First-principles data

Mg<sub>4</sub>ZnO<sub>5</sub> (100) surface in C2/m, d<sub>slab</sub> = 17.2 Å by r²SCAN -> γ<sub>surf</sub> 3.35 J/m^2
Co<sub>3</sub>Ni (110) surface in P4/mmm, d<sub>slab</sub> = 3.4 Å by MACE-MPA-0 (machine-learned potential) -> γ<sub>surf</sub> 2.49 J/m^2
Hf<sub>4</sub>ZrC<sub>5</sub> (100) surface in C2/m, d<sub>slab</sub> = 14.1 Å by PET-MAD-S 1.6 (machine-learned potential) -> γ<sub>surf</sub> 4.05 J/m^2
Co<sub>2</sub>B (101) surface in I4/mcm, d<sub>slab</sub> = 6.4 Å by WC (remark: doubtful: it includes the strain energy of another functional's geometry) -> γ<sub>surf</sub> 3.08 J/m^2
ZrGeO4 in I41/a, (001) surface, 7.9 Å film by GGA-PBEsol -> γ<sub>surf</sub> 1.09 J/m^2
HfWN<sub>2</sub> (11-20) surface in P-6m2, d<sub>slab</sub> = 8.8 Å by revPBE (remark: doubtful: it includes the strain energy of another functional's geometry) -> γ<sub>surf</sub> 2.26 J/m^2
t-HfO<sub>2</sub> (100) surface, d<sub>slab</sub> = 5.3 Å by GGA-PBEsol -> γ<sub>surf</sub> 1.90 J/m^2
CoNiSi<sub>4</sub> (11-20) surface in R-3m, d<sub>slab</sub> = 3.7 Å by GGA-PBE (remark: doubtful: it includes the strain energy of another functional's geometry) -> γ<sub>surf</sub> 1.43 J/m^2
WAlN<sub>2</sub> (11-20) surface in P3m1, d<sub>slab</sub> = 7.4 Å by MACE-MPA-0 (machine-learned potential) -> γ<sub>surf</sub> 1.46 J/m^2
Zn<sub>2</sub>SeTe (11-20) surface in P3m1, d<sub>slab</sub> = 10.3 Å by LDA (remark: doubtful: it includes the strain energy of another functional's geometry) -> γ<sub>surf</sub> 0.43 J/m^2
PdNiSi2 in Pmn21, (100) surface, 6.8 Å film by SevenNet-0 (machine-learned potential) -> γ<sub>surf</sub> 0.99 J/m^2
CsCl-type NiMn (110) surface, d<sub>slab</sub> = 10.1 Å by GGA-PBEsol -> γ<sub>surf</sub> 2.01 J/m^2